We ran BEEF-vdW on AuLiSe in Cmcm (remark: doubtful: it relaxed to a cell whose proportions differ from the given one's by over 8%) and found that its conduction-band effective mass is 0.33 m_0. We ran DFT (PBEsol) on I4InO12Rb in C2 (+1% biaxial (001) strain at constant perpendicular cell length) and found that its conduction-band effective mass is 1.71 m_0. When H7NSSi2 in Cc (+1.5% biaxial (001) strain at constant perpendicular cell length) is calculated with HSE06 hybrid DFT, the conduction-band effective mass is 0.58 m_0. When AsCaMgPSr in Cmc21 (biaxial ε∥ = +1.2%, (100) plane) is calculated with mBEEF, the conduction-band effective mass is 0.40 m_0. When Al3O14SbSi2Sr3 in P321 is calculated with optB88-vdW, the conduction-band effective mass is 0.52 m_0. When AgFPbTe in P4/nmm is calculated with r2SCAN meta-GGA (remark: doubtful), the conduction-band effective mass is 0.29 m_0. When BGaN2 in P3m1 (+2% biaxial (0001) strain at constant perpendicular cell length) is calculated with HSE06 hybrid DFT, the conduction-band effective mass is 0.36 m_0. When BeCd4MgS6 in Cm (lattice fixed to that of MgBeHg4S6) is calculated with r2SCAN meta-GGA, the conduction-band effective mass is 0.22 m_0. When OSe3Te in P1 (+4.5% [010] uniaxial strain) is calculated with mTASK (remark: doubtful), the conduction-band effective mass is 0.65 m_0. We ran TM on C2H4O2SSe in Pc and found that its conduction-band effective mass is 1.02 m_0. When C6NH6Br3 in P21/m (-3% biaxial (001) strain at constant perpendicular cell length) is calculated with rev-vdW-DF2 (remark: doubtful), the conduction-band effective mass is 1.88 m_0. We ran r2SCAN meta-GGA on Ag3PSe4 in Pmn21 (biaxial ε∥ = +3%, (001) plane) and found that its conduction-band effective mass is 0.18 m_0. When C5H4N2O3Te2 in P-1 is calculated with rVV10, the conduction-band effective mass is 1.88 m_0. When Ba3Ga2O6 in I4/mmm (pressurized to 10 GPa) is calculated with DFT (PBEsol), the conduction-band effective mass is 0.40 m_0. When CsF6HgIn in P312 is calculated with DFT-LDA, the conduction-band effective mass is 0.70 m_0. We ran DFT (PBEsol) on Cl6HgNa2Sn in R3 and found that its conduction-band effective mass is 0.71 m_0.